We ran PET-MAD-S 1.6 (machine-learned potential) on tetragonal ZrTiZn [I4mm] and found that its formation energy per atom is -0.19 eV/atom.

We ran r2SCAN+D3(BJ)-ATM on NaLuSb2O6 [R3] and found that its formation energy per atom is -2.11 eV/atom.

We ran DFT-PBEsol on WPt3 [P4/mmm] and found that its formation energy per atom is -0.25 eV/atom.

When Ga3BN2P2 [Pm] is calculated with DFT-HSE06 (remark: doubtful: it includes the strain energy of another functional's geometry), the formation energy per atom is -0.33 eV/atom.